ZrNbMoCu (F-43m), on the lattice of ZrNbMoIr by DFT-PBEsol -> density of states N(E) averaged over approximately E_F ± 0.2 eV 0.876 states/eV per atom, avg. Fermi velocity v_F 3.775 10⁵ m/s, direction-averaged Drude plasma frequency 4.701 eV, product of resistivity and electron mean free path, averaged over directions 9.596 10⁻¹⁶ Ω m²
Al1 Ga1 N3 Sc1 (Imm2) by DFT (LDA) -> B_0 239 GPa
F6 Ga1 Hg1 Rb1 (P312) by SevenNet-0 (machine-learned potential) -> G_H 9.68 GPa, modulus of elasticity (Hill average) 25.68 GPa, elastic modulus C11 57.26 GPa, elastic modulus C12 37.44 GPa, elastic modulus C13 11.97 GPa, elastic modulus C33 22.69 GPa
Ga2 In1 P3 (C222) by PET-MAD-S 1.6+D3(BJ) (machine-learned potential) -> E_form -0.4 eV/atom
Nb3 Pd2 (I4/mmm) by PET-OMat-S (machine-learned potential) -> softest optical mode frequency at q = 0 (negative if unstable) 75.63 1/cm
CdZnSSe (P63mc) by DFT-PBEsol -> E_form -0.7 eV/atom
B1 In1 Sb2 (P-4m2), uniaxial strain ε = +0.8% along [001] by DFT-r2SCAN -> average volume per atom 26 A^3/atom
Ge2 Mg1 Pd1 Sr1 (I-4m2), +1.5% [100]/[001] shear strain by DFT-r2SCAN -> softest optical mode frequency at q = 0 (negative if unstable) 85.76 1/cm
ordered Hf0.5Ti0.5V2 (F-43m) by PET-OMat-S (machine-learned potential) (remark: without LO-TO splitting) -> highest Γ-point phonon frequency 283 1/cm
B1 Ga2 Ru2 Y1 (P4/mmm) by DFT-HSE06 -> calculated energy band gap 0.0 eV
Ni2ZrTiO6 (R3) by PBEsol+U -> maximum site-projected spin moment 1.799 Bohr magnetons
Be1 Li2 Sn1 Te4 (I-4) by DFT-PBEsol -> average volume per atom 29 A^3/atom
Ge2 Pb1 Si8 Sn1 (P1) by DFT-r2SCAN -> first-shell Ge bond distance (max.) 2.702 angstrom
Au1 Cl1 Cs1 Rb1 (R3m) by SCAN+rVV10 -> average volume per atom 40 A^3/atom
ordered Mg0.2Cd0.2Hg0.6Te (R3m) by r²SCAN+rVV10 (remark: doubtful: it includes the strain energy of another functional's geometry) -> E_form -0.4 eV/atom
Ca1 Ga1 Si1 Zn2 (I4mm), fixed SrZn2GaSi cell by DFT-PBEsol -> softest optical mode frequency at q = 0 (negative if unstable) 69.24 1/cm
Nb1 O4 Y1 (P2/c), uniaxial strain ε = -1.2% along [100] by DFT-r2SCAN -> E(ε) − E(0) 1.365 meV atom⁻¹, axial stress under uniaxial loading (tensile positive) -2.963 GPa
Fe3CoMn2 (P4/mmm), at 5 GPa by DFT-PBEsol (remark: doubtful) -> a-axis lattice constant 2.422 angstrom, c 10.35 angstrom, ρ_calc 9.198 g/cm^3, ⟨d_NN⟩ 2.421 angstrom, shortest Fe nearest-neighbour distance 2.420 angstrom, first-shell Fe bond distance (max.) 2.441 angstrom
As2 Ir2 Sr1 (I4/mmm), fixed SrNi2As2 cell by DFT-PBEsol -> calculated energy band gap 0.0 eV
Ba1 O8 Si2 Sr2 Zn1 (P-3m1) by DFT-PBEsol -> static relative permittivity 21
Ge3 Ru1 Y1 (I4mm) by PET-MAD-S 1.6 (machine-learned potential) -> average volume per atom 19 A^3/atom
Hg5S3Te2 (I-4m2) by DFT (LDA) -> average volume per atom 28 A^3/atom
F2 La1 Lu3 N2 Se2 (Cm), -1% (010) biaxial strain by DFT-HSE06 -> calculated energy band gap 2.6 eV
Br2 Cd1 Cl1 Rb1 (P21/m), -1.5% (001) biaxial strain by DFT-PBEsol -> E(ε) − E(0) 0.992 meV atom⁻¹, half-trace of the in-plane stress tensor (compression negative) -0.330 GPa